Relaxed structures from a DFT study of SiHCl3 adsorbed on Co/Si-terminated CoSi(100) precovered with 3.2 Me-amd per nm²

They can include metastable forms and reference structures, such as a clean host or a free molecule. Learned potentials proposed many of the starting structures, and made any amorphous part.

A slab (C20Cl3Co64H46N10Si65), relaxed in rev-vdW-DF2 with the first 64 atoms held:
208
Lattice="12.4992 0 0 0 12.4992 0 0 0 27.5" pbc="T T F"
Co 0 2.219 6
Co 6.25 2.219 6
Co 3.125 5.344 6
Co 9.374 5.344 6
Co 0 8.469 6
Co 6.25 8.469 6
Co 3.125 11.594 6
Co 9.374 11.594 6
Si 0.983 0 6.055
Si 7.232 0 6.055
Si 4.107 3.125 6.055
Si 10.357 3.125 6.055
Si 0.983 6.25 6.055
Si 7.232 6.25 6.055
Si 4.107 9.374 6.055
Si 10.357 9.374 6.055
Si 4.687 0.58 6.874
Si 10.937 0.58 6.874
Co 2.468 1.562 6.929
Co 8.718 1.562 6.929
Si 1.562 3.704 6.874
Si 7.812 3.704 6.874
Co 5.593 4.687 6.929
Co 11.842 4.687 6.929
Si 4.687 6.829 6.874
Si 10.937 6.829 6.874
Co 2.468 7.812 6.929
Co 8.718 7.812 6.929
Si 1.562 9.954 6.874
Si 7.812 9.954 6.874
Co 5.593 10.937 6.929
Co 11.842 10.937 6.929
Co 4.687 2.468 8.21
Co 10.937 2.468 8.21
Co 1.562 5.593 8.21
Co 7.812 5.593 8.21
Co 4.687 8.718 8.21
Co 10.937 8.718 8.21
Co 1.562 11.842 8.21
Co 7.812 11.842 8.21
Si 0.58 1.562 8.264
Si 6.829 1.562 8.264
Si 3.704 4.687 8.264
Si 9.954 4.687 8.264
Si 0.58 7.812 8.264
Si 6.829 7.812 8.264
Si 3.704 10.937 8.264
Si 9.954 10.937 8.264
Co 5.344 0 9.138
Co 11.594 0 9.138
Si 3.125 0.983 9.084
Si 9.374 0.983 9.084
Co 2.219 3.125 9.138
Co 8.469 3.125 9.138
Si 0 4.107 9.084
Si 6.25 4.107 9.084
Co 5.344 6.25 9.138
Co 11.594 6.25 9.138
Si 3.125 7.232 9.084
Si 9.374 7.232 9.084
Co 2.219 9.374 9.138
Co 8.469 9.374 9.138
Si 0 10.357 9.084
Si 6.25 10.357 9.084
Co 0.013 2.233 10.429
Co 6.267 2.229 10.428
Co 3.139 5.348 10.421
Co 9.386 5.331 10.418
Co 0.021 8.465 10.418
Co 6.258 8.473 10.417
Co 3.147 11.598 10.427
Co 9.392 11.606 10.42
Si 0.993 0.003 10.491
Si 7.237 0.013 10.487
Si 4.112 3.115 10.506
Si 10.354 3.122 10.508
Si 0.985 6.239 10.498
Si 7.227 6.218 10.49
Si 4.104 9.367 10.486
Si 10.363 9.365 10.468
Si 4.716 0.554 11.34
Si 10.944 0.568 11.293
Co 2.499 1.517 11.333
Si 1.565 3.683 11.302
Si 4.696 6.809 11.318
Si 10.951 6.81 11.307
Co 2.475 7.787 11.35
Co 8.727 7.768 11.273
Si 1.593 9.941 11.321
Si 7.839 9.94 11.274
Co 5.6 10.925 11.318
Co 11.859 10.907 11.274
Co 8.731 1.535 11.361
Si 7.824 3.661 11.35
Co 5.606 4.661 11.357
Co 11.848 4.668 11.361
Co 4.744 2.449 12.609
Co 10.98 2.445 12.611
Co 1.593 5.569 12.599
Co 7.854 5.565 12.604
Co 4.692 8.718 12.595
Co 10.975 8.749 12.576
Co 7.861 11.833 12.581
Co 1.635 11.876 12.602
Si 9.975 4.627 12.821
Si 3.743 4.695 12.83
Si 0.594 7.765 12.775
Si 6.851 7.779 12.766
Si 3.705 10.893 12.818
Si 9.981 10.942 12.821
Si 6.845 1.512 12.861
Si 0.614 1.586 12.856
Co 2.246 3.077 13.358
Si 9.431 7.181 13.402
Co 8.475 9.298 13.38
Si 6.365 10.211 13.381
Si 0.073 10.331 13.386
Co 11.644 12.439 13.352
Co 8.507 2.988 13.53
Co 5.395 6.199 13.458
Co 11.585 6.192 13.485
Co 2.184 9.267 13.528
Co 5.398 12.295 13.548
Si 3.302 0.934 13.622
Si 9.488 0.878 13.617
Si 3.188 7.144 13.619
Si 0.072 4.06 13.658
Si 6.294 4.058 13.655
H 3.264 4.898 15.375
N 11.748 6.305 15.407
N 5.673 6.357 15.373
N 2.758 6.925 15.421
H 11.866 8.395 15.449
N 9.242 0.713 15.453
N 3.24 0.759 15.465
H 5.83 2.005 15.519
H 1.724 2.145 15.473
N 8.741 2.967 15.459
N 12.174 4.039 15.5
N 5.902 4.074 15.481
H 8.406 5.033 15.496
H 5.128 8.373 15.454
N 2.173 9.156 15.468
H 9.595 11.151 15.504
N 5.28 12.193 15.482
H 12.016 1.96 15.562
H 1.868 11.21 15.619
H 7.235 11.497 15.639
H 6.809 8.054 15.906
C 5.776 7.667 15.995
C 4.226 0.132 16.143
C 9.002 1.859 16.136
C 11.936 5.221 16.132
C 5.828 5.274 16.109
C 2.803 5.619 16.064
C 11.49 7.572 16.073
C 2.38 8.019 16.116
C 2.211 1.465 16.192
C 5.751 2.84 16.225
C 8.752 4.241 16.172
H 10.399 7.731 16.172
C 1.771 10.319 16.247
C 9.681 12.022 16.172
C 12.014 2.81 16.261
H 1.792 5.246 16.285
C 6.345 11.577 16.267
H 9.775 4.5 16.477
H 10.741 12.092 16.487
H 1.435 0.79 16.599
H 0.708 10.247 16.562
H 6.07 10.558 16.605
H 4.758 2.789 16.706
H 11.052 2.806 16.782
H 2.615 2.085 17.013
H 0.304 2.663 17.015
H 6.522 2.699 17.004
H 3.395 5.622 16.99
H 8.12 4.241 17.071
H 11.947 7.646 17.072
H 5.492 7.67 17.06
H 9.063 11.827 17.06
H 2.386 10.453 17.152
H 6.603 12.177 17.16
C 9.039 1.798 17.647
C 11.891 5.281 17.646
C 5.955 5.362 17.614
C 2.255 7.963 17.62
C 4.127 12.483 17.642
H 6.874 5.903 17.887
H 3.098 0.101 17.997
H 8.186 1.202 18.016
H 9.952 1.302 18.008
H 10.955 5.746 17.994
H 0.218 5.898 18.031
H 2.21 6.938 17.997
H 1.363 8.502 17.968
Cl 8.68 9.056 18.02
H 4.489 11.495 17.957
H 8.984 2.789 18.108
H 11.974 4.293 18.107
H 5.992 4.373 18.084
H 5.117 5.916 18.064
H 3.13 8.451 18.084
H 4.75 0.737 18.157
Cl 5.811 9.153 19.738
Si 7.833 8.833 19.858
Cl 8.173 6.93 20.534
H 8.414 9.799 20.811

A slab (C20Cl3Co64H46N10Si65), relaxed in rev-vdW-DF2 with the first 64 atoms held:
208
Lattice="12.4992 0 0 0 12.4992 0 0 0 27.5" pbc="T T F"
Co 0 2.219 6
Co 6.25 2.219 6
Co 3.125 5.344 6
Co 9.374 5.344 6
Co 0 8.469 6
Co 6.25 8.469 6
Co 3.125 11.594 6
Co 9.374 11.594 6
Si 0.983 0 6.055
Si 7.232 0 6.055
Si 4.107 3.125 6.055
Si 10.357 3.125 6.055
Si 0.983 6.25 6.055
Si 7.232 6.25 6.055
Si 4.107 9.374 6.055
Si 10.357 9.374 6.055
Si 4.687 0.58 6.874
Si 10.937 0.58 6.874
Co 2.468 1.562 6.929
Co 8.718 1.562 6.929
Si 1.562 3.704 6.874
Si 7.812 3.704 6.874
Co 5.593 4.687 6.929
Co 11.842 4.687 6.929
Si 4.687 6.829 6.874
Si 10.937 6.829 6.874
Co 2.468 7.812 6.929
Co 8.718 7.812 6.929
Si 1.562 9.954 6.874
Si 7.812 9.954 6.874
Co 5.593 10.937 6.929
Co 11.842 10.937 6.929
Co 4.687 2.468 8.21
Co 10.937 2.468 8.21
Co 1.562 5.593 8.21
Co 7.812 5.593 8.21
Co 4.687 8.718 8.21
Co 10.937 8.718 8.21
Co 1.562 11.842 8.21
Co 7.812 11.842 8.21
Si 0.58 1.562 8.264
Si 6.829 1.562 8.264
Si 3.704 4.687 8.264
Si 9.954 4.687 8.264
Si 0.58 7.812 8.264
Si 6.829 7.812 8.264
Si 3.704 10.937 8.264
Si 9.954 10.937 8.264
Co 5.344 0 9.138
Co 11.594 0 9.138
Si 3.125 0.983 9.084
Si 9.374 0.983 9.084
Co 2.219 3.125 9.138
Co 8.469 3.125 9.138
Si 0 4.107 9.084
Si 6.25 4.107 9.084
Co 5.344 6.25 9.138
Co 11.594 6.25 9.138
Si 3.125 7.232 9.084
Si 9.374 7.232 9.084
Co 2.219 9.374 9.138
Co 8.469 9.374 9.138
Si 0 10.357 9.084
Si 6.25 10.357 9.084
Co 0.014 2.232 10.428
Co 6.266 2.228 10.427
Co 3.139 5.349 10.421
Co 9.387 5.332 10.417
Co 0.02 8.465 10.419
Co 6.258 8.473 10.417
Co 3.146 11.597 10.427
Co 9.391 11.606 10.42
Si 0.993 0.003 10.492
Si 7.236 0.012 10.487
Si 4.112 3.115 10.505
Si 10.354 3.122 10.506
Si 0.985 6.24 10.499
Si 7.226 6.22 10.489
Si 4.103 9.366 10.487
Si 10.364 9.365 10.469
Si 4.716 0.553 11.34
Si 10.944 0.568 11.294
Co 2.499 1.516 11.333
Si 1.566 3.684 11.301
Si 7.822 3.662 11.346
Si 4.696 6.81 11.319
Si 10.952 6.81 11.309
Co 8.727 7.769 11.273
Si 1.592 9.94 11.323
Si 7.839 9.94 11.274
Co 5.599 10.925 11.317
Co 11.858 10.907 11.275
Co 8.73 1.535 11.359
Co 5.604 4.662 11.357
Co 11.848 4.668 11.36
Co 2.475 7.787 11.352
Co 4.743 2.449 12.607
Co 10.979 2.444 12.608
Co 1.592 5.568 12.599
Co 7.852 5.567 12.601
Co 4.693 8.719 12.595
Co 10.975 8.748 12.579
Co 7.86 11.833 12.581
Co 1.633 11.875 12.602
Si 9.974 4.63 12.817
Si 3.743 4.696 12.832
Si 0.593 7.763 12.782
Si 6.852 7.78 12.765
Si 3.704 10.892 12.819
Si 9.98 10.943 12.824
Si 6.844 1.511 12.859
Si 0.613 1.585 12.855
Co 2.248 3.075 13.355
Si 9.429 7.18 13.404
Co 8.475 9.299 13.379
Si 6.365 10.211 13.38
Si 0.072 10.332 13.39
Co 11.642 12.44 13.354
Co 8.505 2.994 13.518
Co 5.398 6.2 13.46
Co 11.582 6.189 13.492
Co 2.183 9.267 13.532
Co 5.397 12.294 13.549
Si 3.301 0.933 13.622
Si 9.484 0.885 13.615
Si 0.072 4.053 13.649
Si 3.192 7.145 13.619
Si 6.291 4.056 13.651
N 8.738 2.991 15.444
H 3.334 4.911 15.394
N 11.756 6.298 15.419
N 5.688 6.355 15.377
N 2.761 6.921 15.416
H 11.534 8.375 15.369
N 9.225 0.735 15.451
N 3.236 0.756 15.464
H 5.83 2.002 15.516
H 1.715 2.137 15.469
N 12.193 4.03 15.488
N 5.904 4.071 15.479
H 8.311 5.039 15.471
H 5.141 8.37 15.469
N 2.163 9.147 15.474
H 9.611 11.18 15.507
N 5.277 12.191 15.482
H 12.002 1.954 15.587
H 1.879 11.204 15.62
H 7.227 11.482 15.639
H 6.83 8.054 15.897
C 5.798 7.664 16
C 4.222 0.13 16.142
C 8.992 1.888 16.13
C 8.771 4.284 16.119
C 11.98 5.211 16.132
C 5.846 5.27 16.11
C 2.827 5.619 16.064
C 11.477 7.556 16.098
C 2.366 8.006 16.116
C 2.204 1.46 16.189
C 5.756 2.836 16.224
H 1.82 5.216 16.25
C 1.763 10.315 16.249
C 9.666 12.052 16.178
C 12.018 2.817 16.27
H 9.811 4.601 16.272
C 6.34 11.576 16.27
H 10.446 7.557 16.506
H 0.694 10.257 16.545
H 10.716 12.145 16.519
H 1.43 0.783 16.598
H 6.061 10.564 16.621
H 4.765 2.787 16.709
H 11.061 2.844 16.8
H 12.183 7.771 16.915
H 2.608 2.083 17.009
H 0.307 2.672 17.026
H 6.53 2.694 16.997
H 3.382 5.649 17.012
H 8.257 4.29 17.091
H 5.528 7.664 17.07
H 9.029 11.847 17.052
H 2.369 10.444 17.161
H 6.605 12.184 17.155
C 9.027 1.826 17.64
C 11.989 5.207 17.643
C 5.988 5.351 17.614
C 2.221 7.902 17.616
C 4.121 12.481 17.642
H 11.015 9.974 17.708
H 6.887 5.929 17.881
H 1.88 6.906 17.921
H 3.093 0.106 17.996
H 8.196 1.2 18.006
H 9.954 1.359 18.004
H 0.327 4.607 18.03
H 11.064 4.757 18.042
H 1.518 8.64 18.015
H 4.476 11.489 17.955
H 8.939 2.813 18.104
H 6.07 4.362 18.075
H 5.131 5.865 18.076
H 12.061 6.215 18.058
H 3.198 8.078 18.102
H 4.75 0.728 18.156
Cl 8.379 8.929 18.36
Si 10.211 9.656 18.902
Cl 11.195 8.259 20.035
Cl 9.961 11.347 20.034

A slab (C20Cl3Co64H46N10Si65), relaxed in rev-vdW-DF2 with the first 64 atoms held:
208
Lattice="12.4992 0 0 0 12.4992 0 0 0 27.5" pbc="T T F"
Co 0 2.219 6
Co 6.25 2.219 6
Co 3.125 5.344 6
Co 9.374 5.344 6
Co 0 8.469 6
Co 6.25 8.469 6
Co 3.125 11.594 6
Co 9.374 11.594 6
Si 0.983 0 6.055
Si 7.232 0 6.055
Si 4.107 3.125 6.055
Si 10.357 3.125 6.055
Si 0.983 6.25 6.055
Si 7.232 6.25 6.055
Si 4.107 9.374 6.055
Si 10.357 9.374 6.055
Si 4.687 0.58 6.874
Si 10.937 0.58 6.874
Co 2.468 1.562 6.929
Co 8.718 1.562 6.929
Si 1.562 3.704 6.874
Si 7.812 3.704 6.874
Co 5.593 4.687 6.929
Co 11.842 4.687 6.929
Si 4.687 6.829 6.874
Si 10.937 6.829 6.874
Co 2.468 7.812 6.929
Co 8.718 7.812 6.929
Si 1.562 9.954 6.874
Si 7.812 9.954 6.874
Co 5.593 10.937 6.929
Co 11.842 10.937 6.929
Co 4.687 2.468 8.21
Co 10.937 2.468 8.21
Co 1.562 5.593 8.21
Co 7.812 5.593 8.21
Co 4.687 8.718 8.21
Co 10.937 8.718 8.21
Co 1.562 11.842 8.21
Co 7.812 11.842 8.21
Si 0.58 1.562 8.264
Si 6.829 1.562 8.264
Si 3.704 4.687 8.264
Si 9.954 4.687 8.264
Si 0.58 7.812 8.264
Si 6.829 7.812 8.264
Si 3.704 10.937 8.264
Si 9.954 10.937 8.264
Co 5.344 0 9.138
Co 11.594 0 9.138
Si 3.125 0.983 9.084
Si 9.374 0.983 9.084
Co 2.219 3.125 9.138
Co 8.469 3.125 9.138
Si 0 4.107 9.084
Si 6.25 4.107 9.084
Co 5.344 6.25 9.138
Co 11.594 6.25 9.138
Si 3.125 7.232 9.084
Si 9.374 7.232 9.084
Co 2.219 9.374 9.138
Co 8.469 9.374 9.138
Si 0 10.357 9.084
Si 6.25 10.357 9.084
Co 0.016 2.226 10.423
Co 6.273 2.218 10.418
Co 3.138 5.335 10.418
Co 9.389 5.344 10.427
Co 0.01 8.472 10.424
Co 6.264 8.475 10.423
Co 3.142 11.605 10.417
Co 9.395 11.607 10.421
Si 4.11 3.107 10.485
Si 10.358 3.113 10.493
Si 0.979 6.243 10.475
Si 7.24 6.243 10.49
Si 4.109 9.379 10.484
Si 10.359 9.371 10.498
Si 0.982 12.492 10.495
Si 7.238 12.497 10.498
Si 4.708 0.56 11.316
Si 10.959 0.557 11.333
Si 1.598 3.678 11.314
Si 7.837 3.693 11.329
Co 5.606 4.657 11.285
Co 11.84 4.676 11.328
Si 4.694 6.811 11.295
Si 10.953 6.806 11.336
Co 2.479 7.766 11.294
Co 8.741 7.765 11.327
Si 1.561 9.918 11.298
Si 7.817 9.939 11.285
Co 5.608 10.917 11.346
Co 11.854 10.916 11.35
Co 2.482 1.531 11.354
Co 8.735 1.543 11.354
Co 4.726 2.469 12.593
Co 10.968 2.462 12.608
Co 1.597 5.605 12.576
Co 7.859 5.625 12.614
Co 4.725 8.718 12.573
Co 10.971 8.707 12.596
Co 1.606 11.795 12.579
Co 7.862 11.823 12.593
Si 0.611 1.517 12.797
Si 6.856 1.535 12.784
Si 3.72 4.66 12.794
Si 9.949 4.66 12.819
Si 0.576 7.784 12.832
Si 6.847 7.812 12.823
Si 3.735 10.925 12.812
Si 10.002 10.938 12.84
Co 8.479 9.334 13.33
Si 0.108 4.002 13.402
Si 6.308 4.077 13.421
Co 5.328 6.191 13.41
Si 3.214 7.171 13.448
Co 2.244 9.285 13.368
Co 2.253 3.029 13.511
Co 8.465 3.026 13.527
Co 5.403 12.42 13.462
Co 11.656 12.411 13.499
Si 3.189 0.87 13.583
Si 9.443 0.896 13.619
Co 11.611 6.088 13.552
Si 9.51 7.21 13.616
Si 0.087 10.28 13.636
Si 6.321 10.281 13.612
N 11.903 0.002 15.426
N 2.751 0.687 15.389
N 9.039 0.704 15.431
H 11.403 2.034 15.417
N 2.598 2.985 15.446
H 5.587 8.11 15.416
N 5.863 10.184 15.421
H 3.185 11.145 15.37
H 9.516 11.168 15.408
N 5.654 12.473 15.395
N 8.58 2.962 15.467
H 2.975 5.042 15.526
N 11.501 6.139 15.479
N 9.439 7.157 15.465
H 7.844 8.479 15.467
N 12.343 10.236 15.48
H 6.618 1.812 15.619
H 4.882 1.902 15.649
H 8.311 5.022 15.595
H 1.034 5.77 15.636
H 0.264 8.204 15.556
C 5.728 1.296 15.991
C 11.841 1.296 16.102
C 2.656 1.829 16.098
C 8.746 1.823 16.126
C 10.458 6.591 16.148
C 5.418 8.967 16.083
C 5.771 11.365 16.097
C 12.149 11.411 16.132
C 2.785 11.9 16.062
C 9.088 11.91 16.096
C 8.219 4.142 16.239
C 2.989 4.173 16.194
C 0.132 5.627 16.238
C 8.389 7.85 16.19
C 0.227 9.058 16.242
H 4.329 9.001 16.274
H 1.779 11.573 16.339
H 0.351 1.654 16.358
H 0.031 4.54 16.434
H 8.079 11.56 16.356
H 4.025 4.08 16.578
H 7.162 4.093 16.579
H 7.661 7.155 16.651
H 1.226 9.163 16.709
H 11.236 1.278 17.023
H 8.792 8.52 16.97
H 5.939 8.779 17.038
H 11.996 8.83 17.036
H 3.413 11.917 16.962
H 9.706 11.929 17.006
H 5.751 1.295 17.092
H 8.86 4.275 17.126
H 2.331 4.383 17.053
H 0.274 6.149 17.199
C 2.665 1.784 17.608
C 8.591 1.776 17.628
C 5.798 11.293 17.607
C 12.212 11.39 17.644
C 10.372 6.483 17.654
H 7.729 2.376 17.949
H 8.454 0.755 17.997
H 2.214 0.858 17.983
H 3.696 1.838 18
H 2.111 2.633 18.029
H 10.828 5.548 18.003
H 9.33 6.502 17.992
H 4.942 10.706 17.976
H 6.708 10.775 17.951
H 11.364 10.811 18.048
H 0.627 10.894 18.003
H 9.481 2.201 18.122
Cl 3.276 7.086 18.119
H 5.763 12.276 18.084
H 12.179 12.395 18.076
H 10.9 7.312 18.156
Cl 1.321 5.057 19.935
Si 2.257 6.88 19.869
Cl 0.843 8.357 20.018
H 3.183 6.984 21.013

A slab (C20Cl3Co64H46N10Si65), relaxed in rev-vdW-DF2 with the first 64 atoms held:
208
Lattice="12.4992 0 0 0 12.4992 0 0 0 27.5" pbc="T T F"
Co 0 2.219 6
Co 6.25 2.219 6
Co 3.125 5.344 6
Co 9.374 5.344 6
Co 0 8.469 6
Co 6.25 8.469 6
Co 3.125 11.594 6
Co 9.374 11.594 6
Si 0.983 0 6.055
Si 7.232 0 6.055
Si 4.107 3.125 6.055
Si 10.357 3.125 6.055
Si 0.983 6.25 6.055
Si 7.232 6.25 6.055
Si 4.107 9.374 6.055
Si 10.357 9.374 6.055
Si 4.687 0.58 6.874
Si 10.937 0.58 6.874
Co 2.468 1.562 6.929
Co 8.718 1.562 6.929
Si 1.562 3.704 6.874
Si 7.812 3.704 6.874
Co 5.593 4.687 6.929
Co 11.842 4.687 6.929
Si 4.687 6.829 6.874
Si 10.937 6.829 6.874
Co 2.468 7.812 6.929
Co 8.718 7.812 6.929
Si 1.562 9.954 6.874
Si 7.812 9.954 6.874
Co 5.593 10.937 6.929
Co 11.842 10.937 6.929
Co 4.687 2.468 8.21
Co 10.937 2.468 8.21
Co 1.562 5.593 8.21
Co 7.812 5.593 8.21
Co 4.687 8.718 8.21
Co 10.937 8.718 8.21
Co 1.562 11.842 8.21
Co 7.812 11.842 8.21
Si 0.58 1.562 8.264
Si 6.829 1.562 8.264
Si 3.704 4.687 8.264
Si 9.954 4.687 8.264
Si 0.58 7.812 8.264
Si 6.829 7.812 8.264
Si 3.704 10.937 8.264
Si 9.954 10.937 8.264
Co 5.344 0 9.138
Co 11.594 0 9.138
Si 3.125 0.983 9.084
Si 9.374 0.983 9.084
Co 2.219 3.125 9.138
Co 8.469 3.125 9.138
Si 0 4.107 9.084
Si 6.25 4.107 9.084
Co 5.344 6.25 9.138
Co 11.594 6.25 9.138
Si 3.125 7.232 9.084
Si 9.374 7.232 9.084
Co 2.219 9.374 9.138
Co 8.469 9.374 9.138
Si 0 10.357 9.084
Si 6.25 10.357 9.084
Co 0.016 2.225 10.423
Co 6.272 2.217 10.418
Co 3.137 5.335 10.417
Co 9.388 5.343 10.427
Co 0.01 8.472 10.424
Co 6.265 8.476 10.423
Co 3.142 11.605 10.418
Co 9.395 11.608 10.422
Si 4.11 3.105 10.486
Si 10.357 3.112 10.495
Si 0.978 6.244 10.473
Si 7.241 6.243 10.49
Si 4.109 9.381 10.484
Si 10.359 9.371 10.498
Si 0.983 12.493 10.495
Si 7.237 12.498 10.5
Si 4.707 0.558 11.32
Si 10.96 0.557 11.335
Si 1.596 3.68 11.311
Si 7.837 3.692 11.329
Co 5.606 4.656 11.283
Co 11.839 4.676 11.328
Si 4.694 6.812 11.292
Si 10.952 6.803 11.337
Co 2.479 7.767 11.291
Co 8.74 7.764 11.327
Si 1.564 9.919 11.296
Si 7.817 9.94 11.284
Co 5.606 10.918 11.348
Co 11.856 10.915 11.35
Co 2.482 1.532 11.354
Co 8.734 1.542 11.357
Co 4.725 2.465 12.595
Co 10.968 2.461 12.61
Co 1.595 5.609 12.573
Co 7.858 5.624 12.613
Co 4.726 8.718 12.573
Co 10.969 8.702 12.594
Co 1.609 11.796 12.58
Co 7.862 11.824 12.596
Si 0.613 1.518 12.802
Si 6.855 1.532 12.796
Si 3.721 4.665 12.784
Si 9.947 4.658 12.819
Si 0.574 7.78 12.83
Si 6.849 7.812 12.823
Si 3.736 10.925 12.831
Si 10.002 10.94 12.842
Co 8.482 9.334 13.328
Si 0.111 4.002 13.401
Si 6.306 4.074 13.419
Co 5.329 6.191 13.406
Si 3.215 7.171 13.443
Co 2.246 9.283 13.366
Co 2.257 3.044 13.5
Co 8.462 3.027 13.527
Co 5.397 12.417 13.468
Co 11.665 12.405 13.5
Si 3.178 0.877 13.594
Si 9.449 0.9 13.622
Co 11.607 6.082 13.56
Si 9.507 7.21 13.621
Si 0.086 10.269 13.621
Si 6.321 10.277 13.607
N 2.741 0.744 15.408
N 9.07 0.719 15.437
H 11.464 2.015 15.44
N 2.638 3.041 15.429
H 5.61 8.098 15.446
N 5.901 10.175 15.421
H 2.441 11.181 15.36
H 9.532 11.18 15.406
N 5.651 12.462 15.393
N 11.927 12.474 15.428
H 5.048 1.957 15.482
N 8.573 2.971 15.464
H 2.905 5.116 15.493
N 11.481 6.113 15.491
N 9.428 7.153 15.47
H 0.164 8.158 15.517
H 7.848 8.495 15.471
N 12.346 10.208 15.463
H 8.234 5.023 15.585
H 1.014 5.767 15.66
C 5.681 1.263 16.048
H 6.69 1.685 16.006
C 11.886 1.262 16.118
C 8.784 1.843 16.13
C 2.718 1.902 16.1
C 5.391 8.977 16.07
C 5.825 11.36 16.092
C 12.163 11.376 16.125
C 9.117 11.924 16.1
C 2.663 11.97 16.098
C 8.189 4.144 16.236
C 3.018 4.247 16.151
C 10.44 6.575 16.156
C 8.386 7.861 16.195
C 0.19 9.009 16.206
H 4.288 9.017 16.159
C 0.11 5.597 16.252
H 0.403 1.596 16.38
H 4.086 4.215 16.449
H 0.023 4.505 16.416
H 8.111 11.58 16.373
H 7.144 4.057 16.602
H 1.21 9.061 16.637
H 3.602 11.705 16.604
H 7.651 7.177 16.66
H 1.861 11.98 16.842
H 11.278 1.244 17.037
H 8.799 8.529 16.971
H 11.976 8.814 17.023
H 9.746 11.934 17.001
H 5.344 1.23 17.094
H 8.843 4.309 17.107
H 2.414 4.41 17.059
H 5.826 8.811 17.072
H 0.243 6.096 17.228
C 8.699 1.825 17.639
C 2.814 1.909 17.609
C 5.974 11.345 17.601
C 12.209 11.337 17.637
C 10.348 6.472 17.662
H 3.679 2.505 17.936
H 6.6 10.501 17.918
H 8.749 0.813 18.049
H 2.917 0.902 18.026
H 7.764 2.291 17.984
H 10.789 5.531 18.014
H 9.307 6.509 18
H 0.576 10.766 17.999
H 11.316 10.821 18.029
H 6.439 12.267 17.968
H 1.92 2.38 18.051
H 9.526 2.411 18.074
H 5.002 11.24 18.113
H 12.248 12.336 18.081
H 10.891 7.294 18.16
H 2.934 9.682 18.16
Cl 3.522 6.839 18.256
Si 2.992 8.59 19.151
Cl 1.148 8.373 20.022
Cl 4.366 9.073 20.592
